Compound & Space group & Method & Result \\
\hline
NaBiIn$_{2}$Br$_{6}$ & No. 14 & r2SCAN+rVV10 & principal EFG component V$_{zz}$ at the Na site 0.27 ×10²¹ V/m²; asymmetry parameter η of the Na EFG tensor 0.26; magnitude of C$_{Q}$(Na) 0.677 MHz; position of the highest-frequency peak in the sodium NQR spectrum 0.342 MHz; principal EFG component V$_{zz}$ at the Bi site 3.86 ×10²¹ V/m²; asymmetry parameter η of the Bi EFG tensor 0.95 \\
MnRh$_{2}$Cu & No. 123 & r2SCAN & principal EFG component V$_{zz}$ at the Mn site -0.61 ×10²¹ V/m²; asymmetry parameter η of the Mn EFG tensor 0.00; magnitude of C$_{Q}$(Mn) 4.87 MHz; position of the highest-frequency peak in the manganese NQR spectrum 1.46 MHz; principal EFG component V$_{zz}$ at the Rh site -2.36 ×10²¹ V/m²; asymmetry parameter η of the Rh EFG tensor 0.24 \\
TiAu$_{2}$ & No. 139 & r2SCAN & principal EFG component V$_{zz}$ at the Ti site 1.16 ×10²¹ V/m²; asymmetry parameter η of the Ti EFG tensor 0.00; magnitude of C$_{Q}$(Ti) 6.94 MHz; position of the highest-frequency peak in the titanium NQR spectrum 1.49 MHz \\
ZrRu$_{3}$Al$_{2}$ & No. 123 & r2SCAN & principal EFG component V$_{zz}$ at the Zr site -2.13 ×10²¹ V/m²; asymmetry parameter η of the Zr EFG tensor 0.00; magnitude of C$_{Q}$(Zr) 9.08 MHz; position of the highest-frequency peak in the zirconium NQR spectrum 2.72 MHz; principal EFG component V$_{zz}$ at the Al site -0.56 ×10²¹ V/m²; asymmetry parameter η of the Al EFG tensor 0.00 \\
Sr$_{3}$Mg$_{2}$Al$_{9}$ & No. 71 & r2SCAN & principal EFG component V$_{zz}$ at the Mg site -0.38 ×10²¹ V/m²; asymmetry parameter η of the Mg EFG tensor 0.06; magnitude of C$_{Q}$(Mg) 1.85 MHz; position of the highest-frequency peak in the magnesium NQR spectrum 0.555 MHz \\
CaMgRh$_{4}$ & No. 216 & r2SCAN & principal EFG component V$_{zz}$ at the Ca site 0.00 ×10²¹ V/m²; principal EFG component V$_{zz}$ at the Mg site 0.00 ×10²¹ V/m²; principal EFG component V$_{zz}$ at the Rh site 1.69 ×10²¹ V/m²; asymmetry parameter η of the Rh EFG tensor 0.00 \\
BaMgIn$_{2}$Ga$_{2}$ & No. 164 & r2SCAN & principal EFG component V$_{zz}$ at the Ba site -2.03 ×10²¹ V/m²; asymmetry parameter η of the Ba EFG tensor 0.00; magnitude of C$_{Q}$(Ba) 11.6 MHz; position of the highest-frequency peak in the barium NQR spectrum 5.81 MHz; principal EFG component V$_{zz}$ at the Mg site 0.12 ×10²¹ V/m²; asymmetry parameter η of the Mg EFG tensor 0.00 \\
Mn$_{2}$RhAu$_{6}$ & No. 12 & r2SCAN & principal EFG component V$_{zz}$ at the Mn site -1.02 ×10²¹ V/m²; asymmetry parameter η of the Mn EFG tensor 0.66; magnitude of C$_{Q}$(Mn) 8.14 MHz; position of the highest-frequency peak in the manganese NQR spectrum 2.28 MHz; principal EFG component V$_{zz}$ at the Rh site -4.45 ×10²¹ V/m²; asymmetry parameter η of the Rh EFG tensor 0.82 \\
Sn$_{4}$SbSeS$_{2}$ & No. 10 & r2SCAN+rVV10 & principal EFG component V$_{zz}$ at the Sb site 3.52 ×10²¹ V/m²; asymmetry parameter η of the Sb EFG tensor 0.09; magnitude of C$_{Q}$(Sb) 46.3 MHz; position of the highest-frequency peak in the antimony NQR spectrum 13.9 MHz; principal EFG component V$_{zz}$ at the Se site 3.71 ×10²¹ V/m²; asymmetry parameter η of the Se EFG tensor 0.58 \\
SrMnHf$_{2}$N$_{4}$ & No. 63 & r2SCAN & principal EFG component V$_{zz}$ at the Sr site -5.85 ×10²¹ V/m²; asymmetry parameter η of the Sr EFG tensor 0.19; magnitude of C$_{Q}$(Sr) 43.2 MHz; position of the highest-frequency peak in the strontium NQR spectrum 7.17 MHz; principal EFG component V$_{zz}$ at the Mn site 2.56 ×10²¹ V/m²; asymmetry parameter η of the Mn EFG tensor 0.80 \\
Sr2Pd2Ag & C2/c & r2SCAN & principal EFG component V$_{zz}$ at the Sr site 5.09 ×10²¹ V/m²; asymmetry parameter η of the Sr EFG tensor 0.44; magnitude of C$_{Q}$(Sr) 37.5 MHz; position of the highest-frequency peak in the strontium NQR spectrum 6.16 MHz; principal EFG component V$_{zz}$ at the Pd site 11.8 ×10²¹ V/m²; asymmetry parameter η of the Pd EFG tensor 0.78 \\
Ba$_{2}$AgGa$_{7}$ & No. 115 & r2SCAN & principal EFG component V$_{zz}$ at the Ba site -3.78 ×10²¹ V/m²; asymmetry parameter η of the Ba EFG tensor 0.80; magnitude of C$_{Q}$(Ba) 21.6 MHz; position of the highest-frequency peak in the barium NQR spectrum 11.9 MHz; principal EFG component V$_{zz}$ at the Ag site -3.39 ×10²¹ V/m²; asymmetry parameter η of the Ag EFG tensor 0.00 \\